Relaxed structures from a DFT study of Al on Y's site next to Al on Y's site in Y2O3 (Ia-3)

They can include metastable forms and reference structures, such as a clean host or a free molecule. Learned potentials proposed many of the starting structures, and made any amorphous part.

A periodic cell (Al2O96Y62), relaxed in HSE06:
160
Lattice="0 -10.5872 -10.5872 10.5872 0 10.5872 -10.5872 -10.5872 0" pbc="T T T"
O -1.495 -11.868 -9.428
O -4.098 -14.253 -9.327
O -6.545 -16.981 -8.975
Y -7.886 -18.543 -7.992
Y -4.929 -15.854 -7.95
Y -2.616 -13.234 -7.939
Y -0.281 -10.623 -7.915
O -6.555 -14.706 -6.894
O -4.013 -11.752 -6.909
O 1.319 -9.405 -6.932
O -6.214 -19.968 -6.812
O -4.164 -17.478 -6.571
O -1.153 -12.189 -6.555
O -8.958 -17.143 -6.461
O -3.668 -14.603 -6.454
O -1.565 -9.334 -6.462
Y 0.027 -7.934 -5.651
Y -5.289 -13.231 -5.637
Y 2.665 -10.375 -5.44
Y -2.657 -16.233 -5.278
Y -7.931 -15.527 -5.291
Y -2.643 -10.928 -5.295
Y -5.275 -18.595 -5.003
Y -0.001 -13.221 -4.932
O -6.878 -17.187 -4.181
O -3.687 -19.907 -4.131
O -1.605 -14.619 -4.133
O 1.592 -11.851 -4.116
O -3.688 -9.312 -4.138
O 1.17 -8.998 -4.06
O -1.169 -17.491 -4.011
O -6.444 -14.281 -4.007
O -4.137 -12.184 -4.025
O -1.162 -6.887 -4.044
O 4.022 -9.478 -3.804
O -4.042 -17.078 -3.699
O -9.312 -14.707 -3.688
O 1.265 -14.729 -3.707
O -1.272 -11.745 -3.692
Y 2.641 -13.229 -2.659
Y 0.354 -10.576 -2.663
Y 5.628 -10.603 -2.669
Y 2.653 -7.959 -2.692
Y -2.64 -7.931 -2.658
Y -0.335 -5.286 -2.657
Y -2.649 -18.541 -2.631
Y -5.632 -15.884 -2.637
Y -0.346 -15.892 -2.639
Y -7.924 -13.224 -2.603
Y -2.651 -13.239 -2.646
Y -4.947 -10.585 -2.639
O -1.269 -20.026 -1.588
O 1.275 -17.05 -1.599
O -4.025 -14.711 -1.597
O -6.555 -11.737 -1.556
O 4.02 -11.742 -1.61
O -1.275 -9.425 -1.597
O 1.288 -6.443 -1.605
O -1.16 -14.286 -1.264
O 1.153 -12.197 -1.27
O -4.131 -8.975 -1.259
O 6.45 -9.008 -1.271
O 4.134 -6.899 -1.273
O -1.124 -3.677 -1.264
O 3.69 -14.599 -1.181
O -9.378 -12.2 -1.176
O -3.662 -11.851 -1.177
O 6.903 -11.865 -1.174
O 1.614 -9.315 -1.175
O -1.593 -6.558 -1.172
O -1.602 -17.161 -1.146
O -6.885 -14.584 -1.109
Y 5.298 -13.235 -0.356
Y 0.003 -7.934 -0.356
Y 0.024 -18.548 -0.331
Y -5.265 -13.152 -0.275
Y 2.651 -16.218 -0.004
Y -2.656 -15.545 0.003
Y 2.636 -10.943 -0.003
Y 7.965 -10.265 0.005
Y -2.681 -10.231 0.005
Y 2.68 -5.618 0.039
Y -2.618 -4.934 -0.011
Y -7.822 -10.936 0.163
Y 5.293 -7.964 0.343
Y -5.316 -7.914 0.332
Y -0.018 -13.228 0.351
Y 0.109 -2.681 0.421
O -7.035 -9.095 0.97
O 1.592 -14.604 1.153
O -1.639 -11.847 1.161
O 3.68 -9.338 1.165
O -3.665 -6.557 1.162
O 6.882 -6.573 1.158
O 1.176 -17.48 1.283
O -4.155 -14.301 1.267
O 4.13 -12.203 1.266
O -5.969 -11.672 1.31
O -1.195 -8.977 1.272
O 9.457 -9.011 1.287
O 1.151 -6.876 1.267
O 1.795 -3.968 1.399
O -1.3 -14.697 1.626
O 1.249 -11.74 1.611
O 6.574 -9.447 1.603
O 4.017 -6.506 1.601
O -1.219 -4.151 1.605
O -4.124 -9.455 1.69
O 1.453 -1.393 1.844
Y 0.35 -15.878 2.65
Y -2.715 -13.216 2.617
Y 2.642 -13.231 2.648
Y 4.944 -10.596 2.647
Al -5.323 -10.527 2.564
Y 2.634 -7.964 2.649
Y 7.948 -7.948 2.643
Y 5.576 -5.286 2.626
Y -0.381 -10.589 2.652
Y -2.669 -7.934 2.662
Y 0.365 -5.314 2.674
Al 2.378 -2.792 2.894
O 3.845 -4.081 3.513
O -4.219 -11.6 3.592
O 1.248 -9.443 3.701
O -1.282 -6.461 3.709
O 9.31 -6.445 3.679
O 1.156 -14.261 4.026
O -1.245 -12.201 4.018
O 4.123 -8.987 4.024
O 6.436 -6.884 4.011
O 1.16 -3.632 3.999
O 3.242 -1.608 4.039
O 3.688 -11.856 4.14
O -1.629 -9.324 4.14
O 1.587 -6.574 4.148
O 6.789 -3.978 4.116
Y 5.119 -2.589 4.795
Y -0.014 -7.96 4.971
Y -2.707 -10.941 5.28
Y 2.639 -10.244 5.31
Y 7.918 -5.615 5.27
Y 2.641 -4.939 5.277
Y -0.008 -13.219 5.642
Y 5.289 -7.937 5.635
O 3.683 -6.561 6.437
O 8.981 -4.016 6.434
O 1.605 -11.858 6.487
O 4.117 -3.681 6.498
O 6.397 -1.608 6.499
O 1.158 -8.992 6.587
O -1.289 -11.734 6.89
O 4.028 -9.433 6.901
O 6.565 -6.445 6.881
Y 4.947 -5.276 7.907
Y 7.934 -2.647 7.917
Y 0.368 -10.608 7.997
Y 2.654 -7.963 7.971
O 6.571 -4.135 8.973
O 4.15 -6.859 9.296
O 1.6 -9.355 9.448

A periodic cell (Al2O96Y62, charge -1, net moment 1 μB), relaxed in HSE06:
160
Lattice="0 -10.5872 -10.5872 10.5872 0 10.5872 -10.5872 -10.5872 0" pbc="T T T"
O -1.537 -11.871 -9.436
O -4.105 -14.251 -9.322
O -6.549 -16.985 -8.963
Y -7.895 -18.556 -7.996
Y -2.607 -13.226 -7.952
Y -4.93 -15.852 -7.948
Y -0.316 -10.621 -7.939
O -6.554 -14.701 -6.897
O -4.016 -11.748 -6.901
O 1.316 -9.424 -6.942
O -6.22 -19.994 -6.83
O -4.161 -17.485 -6.579
O -1.155 -12.19 -6.552
O -8.952 -17.155 -6.468
O -3.674 -14.604 -6.45
O -1.569 -9.335 -6.46
Y -5.295 -13.232 -5.628
Y 0.033 -7.939 -5.639
Y 2.665 -10.403 -5.458
Y -2.657 -16.235 -5.285
Y -7.928 -15.535 -5.295
Y -2.645 -10.926 -5.292
Y -5.274 -18.605 -5.017
Y -0.009 -13.227 -4.918
O -6.867 -17.204 -4.201
O -3.685 -19.911 -4.142
O -1.615 -14.622 -4.131
O 1.599 -11.865 -4.123
O -3.685 -9.309 -4.129
O 1.188 -9.036 -4.082
O -1.169 -17.493 -4.019
O -6.452 -14.294 -4.004
O -4.137 -12.183 -4.021
O -1.137 -6.892 -4.026
O 4.028 -9.509 -3.844
O -4.038 -17.085 -3.713
O -9.311 -14.715 -3.739
O 1.248 -14.721 -3.685
O -1.272 -11.745 -3.689
Y 0.361 -10.581 -2.665
Y 5.62 -10.61 -2.681
Y 2.665 -7.983 -2.704
Y -2.62 -7.912 -2.657
Y -2.656 -18.545 -2.639
Y -5.621 -15.886 -2.642
Y -0.351 -15.893 -2.64
Y -2.652 -13.24 -2.641
Y 2.635 -13.238 -2.646
Y -4.954 -10.587 -2.635
Y -0.275 -5.222 -2.559
Y -7.98 -13.281 -2.547
O 1.294 -6.565 -1.677
O -1.279 -20.021 -1.596
O 1.272 -17.045 -1.599
O -4.002 -14.72 -1.605
O -6.566 -11.743 -1.553
O 4.011 -11.739 -1.605
O -1.268 -9.423 -1.602
O -1.156 -14.285 -1.264
O 1.145 -12.198 -1.264
O -4.128 -8.973 -1.256
O 6.434 -9.003 -1.288
O 4.126 -6.894 -1.295
O -1.251 -3.605 -1.266
O -1.604 -17.162 -1.156
O 3.678 -14.601 -1.157
O -9.396 -12.124 -1.176
O 6.877 -11.858 -1.187
O -3.66 -11.848 -1.177
O 1.621 -9.345 -1.181
O -1.585 -6.542 -1.152
O -6.805 -14.588 -1.109
Y 5.291 -13.232 -0.353
Y 0.02 -7.935 -0.369
Y 0.015 -18.546 -0.34
Y -5.262 -13.153 -0.268
Y 2.648 -16.226 0.003
Y -2.655 -15.548 0.002
Y 2.635 -10.945 0.002
Y 7.952 -10.273 -0.004
Y -2.674 -10.229 0
Y 2.615 -5.553 -0.025
Y -2.628 -4.919 -0.01
Y -7.833 -10.915 0.133
Y -5.315 -7.915 0.334
Y 5.275 -7.945 0.33
Y 0.142 -2.752 0.332
Y -0.016 -13.232 0.353
O -7.049 -9.079 0.945
O 6.905 -6.595 1.142
O 1.596 -14.607 1.154
O -1.63 -11.846 1.152
O 3.675 -9.331 1.166
O -3.673 -6.556 1.164
O 1.169 -17.487 1.28
O -4.149 -14.303 1.272
O 4.131 -12.198 1.272
O -5.982 -11.659 1.296
O -1.192 -8.978 1.268
O 9.45 -9.011 1.274
O 1.154 -6.857 1.256
O 1.888 -3.899 1.5
O -1.291 -14.706 1.619
O 1.251 -11.745 1.614
O 6.567 -9.448 1.597
O 4.023 -6.49 1.582
O -1.21 -4.149 1.608
O -4.119 -9.46 1.691
O 1.392 -1.342 1.825
Y -2.706 -13.225 2.617
Y 2.642 -13.232 2.65
Y -0.375 -10.585 2.648
Y 4.945 -10.587 2.65
Al -5.314 -10.546 2.558
Y 7.953 -7.954 2.64
Y 2.652 -7.929 2.638
Y 5.608 -5.322 2.647
Y 0.352 -15.884 2.65
Y -2.661 -7.93 2.651
Y 0.377 -5.302 2.669
Al 2.212 -2.663 2.853
O -4.222 -11.625 3.578
O 1.254 -9.436 3.693
O -1.278 -6.455 3.699
O 9.327 -6.455 3.681
O 4.036 -4.306 3.755
O 1.154 -14.263 4.012
O -1.236 -12.192 4.009
O 4.126 -8.977 4.027
O 6.476 -6.912 4.024
O 1.152 -3.609 4.012
O 3.236 -1.678 3.986
O 3.686 -11.854 4.142
O -1.632 -9.321 4.132
O 1.578 -6.568 4.147
O 6.878 -3.98 4.124
Y 5.13 -2.661 4.8
Y -0.011 -7.958 4.96
Y -2.715 -10.949 5.267
Y 2.638 -10.246 5.312
Y 7.961 -5.621 5.293
Y 2.657 -4.957 5.297
Y -0.009 -13.222 5.637
Y 5.297 -7.93 5.642
O 1.594 -11.863 6.492
O 3.684 -6.571 6.462
O 8.999 -4.015 6.455
O 6.383 -1.606 6.482
O 1.161 -8.984 6.576
O 4.115 -3.665 6.556
O -1.304 -11.728 6.875
O 4.029 -9.432 6.902
O 6.571 -6.438 6.89
Y 4.942 -5.276 7.923
Y 7.905 -2.651 7.9
Y 0.356 -10.6 7.98
Y 2.653 -7.962 7.972
O 6.539 -4.135 8.981
O 4.147 -6.862 9.307
O 1.592 -9.334 9.435

A periodic cell (Al2O96Y62, charge -1, net moment 1 μB), relaxed in HSE06:
160
Lattice="0 -10.5872 -10.5872 10.5872 0 10.5872 -10.5872 -10.5872 0" pbc="T T T"
O -1.517 -11.869 -9.43
O -4.104 -14.247 -9.323
O -6.547 -16.976 -8.969
Y -7.891 -18.545 -7.991
Y -2.602 -13.224 -7.953
Y -4.928 -15.848 -7.947
Y -0.282 -10.642 -7.937
O -6.554 -14.701 -6.896
O -4.015 -11.748 -6.903
O 1.318 -9.409 -6.942
O -6.214 -19.967 -6.821
O -4.158 -17.478 -6.575
O -1.152 -12.19 -6.552
O -8.959 -17.146 -6.465
O -1.567 -9.334 -6.462
O -3.671 -14.601 -6.449
Y -5.295 -13.232 -5.626
Y 0.025 -7.933 -5.64
Y 2.662 -10.382 -5.449
Y -2.654 -16.232 -5.281
Y -7.93 -15.531 -5.291
Y -2.643 -10.924 -5.296
Y -5.273 -18.598 -5.011
Y -0.003 -13.223 -4.927
O -6.868 -17.2 -4.197
O -3.682 -19.902 -4.132
O -1.606 -14.619 -4.13
O 1.594 -11.859 -4.117
O -3.687 -9.309 -4.132
O 1.176 -9.026 -4.076
O -1.165 -17.491 -4.011
O -6.453 -14.292 -3.999
O -4.137 -12.183 -4.021
O -1.151 -6.883 -4.031
O 4.03 -9.499 -3.83
O -4.035 -17.078 -3.707
O -9.317 -14.713 -3.739
O 1.261 -14.729 -3.695
O -1.273 -11.744 -3.692
Y 2.638 -13.232 -2.654
Y 0.356 -10.581 -2.664
Y 5.623 -10.598 -2.67
Y 2.662 -7.98 -2.7
Y -2.624 -7.911 -2.659
Y -2.653 -18.54 -2.629
Y -5.622 -15.884 -2.637
Y -0.348 -15.891 -2.636
Y -2.649 -13.237 -2.644
Y -4.956 -10.587 -2.634
Y -0.28 -5.219 -2.56
Y -7.984 -13.283 -2.535
O 1.285 -6.566 -1.676
O -1.276 -20.018 -1.587
O 1.273 -17.042 -1.598
O -4 -14.717 -1.603
O 4.012 -11.74 -1.609
O -1.275 -9.424 -1.601
O -6.563 -11.745 -1.545
O -1.155 -14.283 -1.261
O 1.149 -12.205 -1.267
O -4.132 -8.972 -1.257
O 6.441 -8.996 -1.275
O 4.125 -6.897 -1.29
O -1.247 -3.605 -1.263
O 3.678 -14.598 -1.171
O -9.391 -12.122 -1.164
O 6.878 -11.853 -1.178
O -3.657 -11.846 -1.179
O 1.618 -9.347 -1.179
O -1.59 -6.542 -1.154
O -1.603 -17.157 -1.146
O -6.803 -14.59 -1.101
Y 5.292 -13.231 -0.355
Y 0.013 -7.939 -0.369
Y 0.019 -18.545 -0.331
Y -5.259 -13.149 -0.272
Y 2.648 -16.219 0
Y -2.656 -15.544 0.006
Y 2.634 -10.947 0
Y 7.962 -10.271 0.008
Y -2.68 -10.226 0.002
Y 2.603 -5.559 -0.025
Y -2.625 -4.915 -0.01
Y -7.829 -10.927 0.161
Y -5.316 -7.909 0.334
Y 5.273 -7.942 0.337
Y -0.019 -13.229 0.355
Y 0.174 -2.759 0.361
O -7.038 -9.083 0.963
O 1.593 -14.603 1.154
O -1.64 -11.846 1.159
O 3.676 -9.335 1.164
O -3.672 -6.552 1.166
O 6.884 -6.573 1.157
O 1.172 -17.478 1.282
O -4.151 -14.299 1.273
O 4.129 -12.199 1.271
O -5.965 -11.662 1.309
O -1.196 -8.981 1.27
O 9.455 -9.009 1.284
O 1.145 -6.875 1.258
O 1.871 -3.95 1.49
O -1.297 -14.698 1.627
O 1.247 -11.741 1.614
O 6.568 -9.441 1.603
O 4.01 -6.492 1.597
O -1.212 -4.153 1.613
O -4.12 -9.45 1.691
O 1.451 -1.39 1.842
Y -2.714 -13.218 2.622
Y 4.945 -10.59 2.65
Al -5.317 -10.527 2.563
Y 2.641 -7.944 2.636
Y 7.947 -7.948 2.645
Y 5.57 -5.29 2.631
Y 0.35 -15.879 2.653
Y 2.641 -13.231 2.651
Y -0.38 -10.585 2.651
Y -2.661 -7.925 2.654
Y 0.377 -5.307 2.669
Al 2.365 -2.783 2.902
O -4.216 -11.601 3.587
O 3.881 -4.113 3.581
O 1.25 -9.442 3.7
O -1.276 -6.458 3.708
O 9.314 -6.445 3.682
O 1.152 -14.257 4.013
O -1.244 -12.194 4.014
O 4.123 -8.984 4.027
O 6.444 -6.885 4.018
O 1.162 -3.629 4.025
O 3.25 -1.617 4.034
O 3.685 -11.855 4.143
O -1.63 -9.318 4.137
O 1.589 -6.572 4.148
O 6.81 -3.974 4.124
Y 5.124 -2.599 4.802
Y -0.01 -7.957 4.966
Y -2.709 -10.936 5.278
Y 2.636 -10.25 5.317
Y 7.942 -5.612 5.292
Y 2.645 -4.94 5.284
Y -0.01 -13.218 5.641
Y 5.293 -7.935 5.638
O 3.685 -6.563 6.442
O 8.986 -4.006 6.447
O 1.595 -11.863 6.501
O 4.117 -3.677 6.517
O 6.379 -1.591 6.488
O 1.161 -8.984 6.582
O -1.301 -11.722 6.882
O 4.027 -9.43 6.904
O 6.566 -6.44 6.888
Y 4.941 -5.275 7.913
Y 7.91 -2.644 7.909
Y 0.362 -10.6 7.994
Y 2.652 -7.96 7.972
O 6.537 -4.131 8.976
O 4.147 -6.858 9.301
O 1.599 -9.328 9.444

A periodic cell (Al2O96Y62), relaxed in DD-r2SCAN (26.7% exact exchange):
160
Lattice="0 -10.5661 -10.5661 10.5661 0 10.5661 -10.5661 -10.5661 0" pbc="T T T"
O -1.493 -11.844 -9.41
O -4.09 -14.222 -9.309
O -6.532 -16.944 -8.955
Y -7.868 -18.505 -7.971
Y -4.921 -15.819 -7.934
Y -2.611 -13.205 -7.924
Y -0.277 -10.601 -7.9
O -6.542 -14.675 -6.88
O -4.006 -11.727 -6.895
O 1.315 -9.384 -6.919
O -6.2 -19.93 -6.8
O -4.158 -17.442 -6.558
O -1.151 -12.164 -6.542
O -8.94 -17.107 -6.447
O -3.661 -14.572 -6.441
O -1.563 -9.315 -6.449
Y -5.279 -13.203 -5.623
Y 0.025 -7.916 -5.638
Y 2.658 -10.355 -5.428
Y -2.654 -16.198 -5.266
Y -7.917 -15.496 -5.28
Y -2.638 -10.903 -5.284
Y -5.268 -18.559 -4.997
Y -0.001 -13.194 -4.925
O -6.866 -17.152 -4.172
O -3.682 -19.867 -4.122
O -1.603 -14.588 -4.124
O 1.588 -11.826 -4.107
O -3.681 -9.292 -4.129
O 1.168 -8.98 -4.053
O -1.169 -17.455 -4.002
O -6.432 -14.251 -3.998
O -4.13 -12.159 -4.017
O -1.161 -6.873 -4.036
O 4.011 -9.459 -3.795
O -4.037 -17.044 -3.691
O -9.294 -14.675 -3.679
O 1.261 -14.7 -3.701
O -1.27 -11.72 -3.684
Y 2.634 -13.202 -2.653
Y 0.349 -10.554 -2.656
Y 5.614 -10.58 -2.662
Y -2.637 -7.914 -2.652
Y 2.647 -7.942 -2.685
Y -0.333 -5.275 -2.651
Y -2.646 -18.503 -2.625
Y -5.621 -15.852 -2.63
Y -0.344 -15.859 -2.632
Y -7.909 -13.196 -2.598
Y -2.647 -13.211 -2.64
Y -4.941 -10.563 -2.632
O -1.268 -19.984 -1.584
O 1.271 -17.015 -1.595
O -4.021 -14.68 -1.591
O -6.543 -11.712 -1.551
O 4.01 -11.718 -1.606
O -1.275 -9.406 -1.593
O 1.284 -6.429 -1.601
O -1.16 -14.256 -1.261
O 1.149 -12.171 -1.266
O -4.125 -8.955 -1.256
O 6.436 -8.989 -1.267
O 4.123 -6.885 -1.269
O -1.121 -3.667 -1.26
O 3.681 -14.569 -1.178
O -9.359 -12.174 -1.172
O -3.657 -11.826 -1.172
O 6.888 -11.84 -1.171
O 1.609 -9.295 -1.171
O -1.592 -6.543 -1.169
O -1.6 -17.126 -1.142
O -6.873 -14.554 -1.106
Y 5.285 -13.208 -0.353
Y 0.001 -7.917 -0.352
Y 0.023 -18.509 -0.327
Y -5.258 -13.125 -0.27
Y 2.645 -16.183 -0.003
Y -2.653 -15.514 0.005
Y 2.629 -10.919 -0.003
Y -2.679 -10.211 0.008
Y 7.948 -10.246 0.006
Y 2.672 -5.602 0.041
Y -2.614 -4.924 -0.01
Y -7.811 -10.911 0.165
Y -5.306 -7.896 0.331
Y 5.28 -7.947 0.341
Y -0.021 -13.2 0.35
Y 0.11 -2.677 0.419
O -7.024 -9.072 0.967
O 1.587 -14.573 1.151
O -1.639 -11.822 1.161
O 3.67 -9.318 1.164
O 6.866 -6.558 1.158
O -3.658 -6.542 1.16
O 1.172 -17.444 1.282
O -4.149 -14.271 1.266
O 4.12 -12.177 1.264
O -5.954 -11.642 1.314
O -1.194 -8.957 1.271
O 9.437 -8.993 1.285
O 1.146 -6.861 1.266
O 1.794 -3.958 1.4
O -1.299 -14.666 1.625
O 1.245 -11.715 1.609
O 6.559 -9.428 1.601
O 4.007 -6.493 1.6
O -1.217 -4.142 1.603
O -4.12 -9.435 1.691
O 1.451 -1.393 1.845
Y 0.345 -15.844 2.645
Y -2.714 -13.186 2.614
Y 2.635 -13.204 2.643
Y -0.379 -10.567 2.648
Y 4.935 -10.574 2.643
Al -5.309 -10.504 2.561
Y 2.626 -7.948 2.644
Y 7.931 -7.931 2.639
Y 5.559 -5.273 2.622
Y -2.665 -7.917 2.657
Y 0.361 -5.301 2.671
Al 2.373 -2.785 2.888
O 3.831 -4.066 3.5
O -4.213 -11.571 3.584
O 1.244 -9.423 3.695
O -1.28 -6.446 3.703
O 9.29 -6.431 3.673
O 1.152 -14.231 4.019
O -1.244 -12.175 4.012
O 4.113 -8.968 4.017
O 6.421 -6.869 4.004
O 1.16 -3.621 3.989
O 3.228 -1.605 4.028
O 3.678 -11.831 4.133
O -1.628 -9.304 4.133
O 1.583 -6.559 4.141
O 6.772 -3.968 4.11
Y 5.105 -2.578 4.786
Y -0.016 -7.943 4.965
Y -2.704 -10.916 5.269
Y 2.633 -10.224 5.301
Y 7.9 -5.599 5.26
Y 2.635 -4.928 5.264
Y -0.009 -13.19 5.629
Y 5.276 -7.921 5.623
O 3.673 -6.547 6.425
O 8.962 -4.007 6.421
O 1.6 -11.834 6.475
O 4.107 -3.671 6.484
O 6.381 -1.606 6.485
O 1.154 -8.973 6.576
O -1.289 -11.708 6.877
O 4.019 -9.413 6.888
O 6.55 -6.431 6.868
Y 4.937 -5.263 7.89
Y 7.915 -2.641 7.901
Y 0.363 -10.587 7.982
Y 2.649 -7.947 7.958
O 6.556 -4.126 8.955
O 4.142 -6.844 9.278
O 1.596 -9.337 9.432

A periodic cell (Al2O96Y62, charge -1, net moment 1 μB), relaxed in DD-r2SCAN (26.7% exact exchange):
160
Lattice="0 -10.5661 -10.5661 10.5661 0 10.5661 -10.5661 -10.5661 0" pbc="T T T"
O -1.531 -11.846 -9.418
O -4.099 -14.219 -9.302
O -6.537 -16.947 -8.943
Y -7.878 -18.516 -7.974
Y -4.924 -15.816 -7.93
Y -2.603 -13.197 -7.935
Y -0.312 -10.6 -7.923
O -6.542 -14.669 -6.882
O -4.009 -11.722 -6.887
O 1.311 -9.401 -6.928
O -6.206 -19.953 -6.817
O -4.155 -17.447 -6.565
O -8.935 -17.118 -6.453
O -1.154 -12.164 -6.537
O -3.668 -14.572 -6.436
O -1.567 -9.314 -6.446
Y -5.287 -13.202 -5.613
Y 0.03 -7.92 -5.625
Y 2.657 -10.382 -5.446
Y -2.655 -16.198 -5.272
Y -7.915 -15.503 -5.282
Y -2.642 -10.9 -5.28
Y -5.267 -18.567 -5.01
Y -0.011 -13.198 -4.91
O -6.855 -17.167 -4.192
O -3.681 -19.869 -4.132
O -1.614 -14.59 -4.121
O 1.595 -11.839 -4.114
O -3.679 -9.288 -4.118
O 1.185 -9.018 -4.075
O -1.17 -17.456 -4.008
O -6.442 -14.26 -3.994
O -4.131 -12.156 -4.011
O -1.136 -6.873 -4.015
O 4.017 -9.488 -3.835
O -4.034 -17.049 -3.704
O -9.295 -14.682 -3.73
O 1.244 -14.69 -3.677
O -1.272 -11.72 -3.68
Y 0.355 -10.558 -2.658
Y 5.604 -10.586 -2.674
Y 2.659 -7.967 -2.697
Y -2.653 -18.506 -2.631
Y -5.611 -15.853 -2.635
Y -0.351 -15.859 -2.632
Y -2.649 -13.21 -2.634
Y 2.627 -13.209 -2.639
Y -4.948 -10.563 -2.627
Y -2.618 -7.894 -2.649
Y -0.275 -5.209 -2.553
Y -7.966 -13.251 -2.541
O 1.289 -6.553 -1.673
O -1.279 -19.978 -1.591
O 1.267 -17.009 -1.594
O -3.997 -14.687 -1.599
O 4 -11.713 -1.601
O -1.269 -9.403 -1.596
O -6.555 -11.717 -1.548
O -1.157 -14.254 -1.259
O 1.14 -12.172 -1.26
O -4.122 -8.952 -1.251
O 6.419 -8.983 -1.282
O 4.114 -6.879 -1.291
O -1.253 -3.593 -1.261
O -1.604 -17.125 -1.151
O 3.668 -14.57 -1.153
O -9.378 -12.096 -1.17
O -3.656 -11.822 -1.172
O 6.86 -11.832 -1.184
O 1.616 -9.325 -1.177
O -6.792 -14.556 -1.106
O -1.584 -6.526 -1.148
Y 0.017 -7.919 -0.364
Y 0.013 -18.506 -0.334
Y 5.278 -13.203 -0.349
Y -5.256 -13.125 -0.263
Y 2.641 -16.19 0.005
Y -2.653 -15.516 0.005
Y 2.627 -10.919 0.004
Y 7.935 -10.253 -0.002
Y -2.673 -10.207 0.003
Y 2.604 -5.535 -0.023
Y -2.626 -4.908 -0.009
Y -7.823 -10.891 0.139
Y -5.305 -7.896 0.334
Y 5.261 -7.927 0.329
Y 0.143 -2.748 0.332
Y -0.019 -13.203 0.353
O -7.037 -9.056 0.945
O 6.887 -6.578 1.142
O 1.59 -14.575 1.154
O -1.631 -11.819 1.153
O 3.664 -9.311 1.166
O -3.668 -6.539 1.163
O 1.165 -17.449 1.281
O -4.143 -14.272 1.272
O 4.12 -12.171 1.271
O -5.967 -11.628 1.301
O -1.192 -8.957 1.267
O 9.428 -8.991 1.273
O 1.147 -6.84 1.256
O 1.888 -3.891 1.505
O -1.292 -14.673 1.619
O 1.245 -11.719 1.614
O 6.552 -9.427 1.596
O 4.01 -6.474 1.58
O -1.208 -4.139 1.607
O -4.116 -9.439 1.692
O 1.392 -1.344 1.828
Y 0.347 -15.849 2.646
Y -2.705 -13.194 2.615
Y 2.635 -13.203 2.646
Y -0.374 -10.562 2.645
Y 4.934 -10.564 2.646
Al -5.302 -10.52 2.555
Y -2.657 -7.91 2.647
Y 2.642 -7.911 2.634
Y 7.934 -7.936 2.637
Y 5.589 -5.307 2.642
Y 0.374 -5.287 2.668
Al 2.214 -2.661 2.851
O -4.217 -11.593 3.572
O 1.249 -9.415 3.688
O -1.276 -6.439 3.694
O 9.306 -6.44 3.675
O 4.013 -4.282 3.736
O 1.149 -14.232 4.006
O -1.236 -12.166 4.003
O 4.115 -8.956 4.021
O 6.459 -6.894 4.018
O 1.152 -3.596 4.005
O 3.224 -1.67 3.977
O 3.676 -11.827 4.135
O -1.632 -9.3 4.126
O 1.573 -6.552 4.142
O 6.857 -3.968 4.119
Y 5.115 -2.646 4.791
Y -0.014 -7.94 4.955
Y -2.713 -10.921 5.257
Y 2.631 -10.225 5.304
Y 7.94 -5.604 5.283
Y 2.648 -4.943 5.286
Y -0.012 -13.193 5.625
Y 5.284 -7.912 5.63
O 3.673 -6.554 6.45
O 8.978 -4.004 6.443
O 1.59 -11.837 6.482
O 4.104 -3.654 6.542
O 6.365 -1.6 6.468
O 1.156 -8.964 6.566
O -1.304 -11.7 6.863
O 4.019 -9.411 6.89
O 6.555 -6.423 6.878
Y 4.931 -5.263 7.907
Y 7.885 -2.642 7.884
Y 0.35 -10.577 7.967
Y 2.647 -7.944 7.96
O 6.523 -4.123 8.964
O 4.137 -6.845 9.29
O 1.588 -9.314 9.421
